When kappa-Al$_2$O$_3$ (-2.4% biaxial strain in the (010) plane) is calculated with DFT-r2SCAN, the m$_e$* is 0.40 m₀. We ran DFT (LDA) on ordered HfS$_{1.75}$Se$_{0.25}$ (P3m1) (-0.75% biaxial strain in the (0001) plane) and found that its m$_e$* is 0.45 m₀. When ordered Ga$_{0.5}$Al$_{0.5}$Sb (P3m1) is calculated with DFT-PBEsol (remark: doubtful: the gap is so narrow that the bands may be inverted), the m$_e$* is 0.04 m₀. When rhombohedral CdTiO$_3$ is calculated with DFT (LDA) (remark: doubtful), the m$_e$* is 1.61 m₀. When an atomically thin sheet of InGe$_2$SbS$_5$ (+2.4% biaxial strain in its plane) is calculated with GLLB-SC, the m$_e$* is 0.26 m₀. We ran DFT (LDA) on HfSi$_2$N$_4$ (R3m) (on the lattice of GeSi2N4) and found that its m$_e$* is 0.45 m₀. When fluorite-type SrCl$_2$ is calculated with DFT-PBEsol (remark: doubtful), the m$_e$* is 0.37 m₀. When anatase TiO2 (I41/amd) (-3% biaxial strain in the (100) plane, other dimensions held) is calculated with DFT-PBEsol, the m$_e$* is 0.52 m₀. Measurements on unstrained TiO2 (anatase, I41/amd) find an electron mass of 1 m_e (smallest effective mass, slightly oxygen-deficient). When Ba2SrTi3O9 (Cm) (+1% biaxial strain in the (001) plane, other dimensions held) is calculated with PBE+U, the m$_e$* is 0.73 m₀. We ran DFT-PBEsol on ordered Ga$_{0.6}$Al$_{0.4}$Sb (Imm2) (remark: doubtful) and found that its m$_e$* is 0.12 m₀. We ran GLLB-SC on Cd2SeSO8 (No. 38) ((001) plane strained biaxially by -1.6%) and found that its m$_e$* is 0.48 m₀. We ran DFT-PBEsol on BiSbSTe$_2$ (Pm) (remark: doubtful: the gap is so narrow that the bands may be inverted) and found that its m$_e$* is 0.15 m₀. When ordered Cd$_{0.5}$Zn$_{0.5}$S (P3m1) (+2% uniaxial strain along [11-20]) is calculated with DFT-PBE, the m$_e$* is 0.14 m₀. We ran r²SCAN+D4 on AcCl$_3$ (P6$_3$/m) and found that its m$_e$* is 0.84 m₀. When YScInN$_3$ (P3m1) is calculated with DFT (LDA), the m$_e$* is 0.46 m₀. We ran DFT (LDA) on ScI$_3$O$_9$ (P6$_3$) and found that its m$_e$* is 0.57 m₀. We ran DFT (LDA) on ScAlO$_3$ (R3c) (remark: doubtful) and found that its m$_e$* is 2.69 m₀. We ran DFT-PBEsol on NaCaHfNbO6 (F-43m) and found that its m$_e$* is 0.49 m₀. When Cd$_2$MgS$_3$ (P3m1) is calculated with vdW-DF-cx, the m$_e$* is 0.17 m₀. When GaAlP2 (R3m) (+2.4% shear strain between [0001] and [1-100]) is calculated with GLLB-SC, the m$_e$* is 0.29 m₀. When RbAgS (P4/nmm) (on the lattice of RbNaS) is calculated with DFT-PBEsol, the m$_e$* is 0.17 m₀. When HAlO$_2$ (Pa$\bar{3}$) (+2.4% uniaxial strain along [001], other dimensions held) is calculated with DFT-PBE, the m$_e$* is 0.37 m₀. When Ga$_2$ScBN$_4$ (P3m1) is calculated with optB88-vdW, the m$_e$* is 0.59 m₀. When Cs$_2$SnGeCl$_6$ (Pm) is calculated with DFT-r2SCAN, the m$_e$* is 1.99 m₀.